Simulation summary

beta-Ga2O3 (C2/m), Be on Ga's site next to Ca on Ga's site, charge -1, spin 1/2, on the Ga site with 4 O at a mean 1.84 Å and the Ga site with 6 O at a mean 2.00 Å, about C1 symmetry, nucleus: Be with 4 O at 1.63 to 1.73 Å, part of the defect, 1.73 Å from the atom with the most spin by DD-PBE0 on HSE06 geometries => ⁹Be isotropic hyperfine interaction constant a 3.68 MHz, axial component b of the beryllium-9 hyperfine tensor (A∥ = A_iso + 2b) -1.40 MHz, C_Q(⁹Be) 0.71 MHz, integrated spin magnetization in the atom's Voronoi volume -0.007 electrons
4H-SiC (P63mc), Be on Si's site next to Ga on Si's site, 4H polytype, charge 0, spin 1/2, on the hexagonal site of Si and the hexagonal site of Si, about C1 symmetry, nucleus: Be with 3 C at 1.78 to 1.89 Å, part of the defect, 1.89 Å from the atom with the most spin by PBEsol on HSE06 geometries (remark: not fully relaxed; probably depends on the cell's size) => ⁹Be isotropic hyperfine interaction constant a 0.55 MHz, axial component b of the beryllium-9 hyperfine tensor (A∥ = A_iso + 2b) -0.61 MHz, C_Q(⁹Be) 1.22 MHz, integrated spin magnetization in the atom's Voronoi volume 0.022 electrons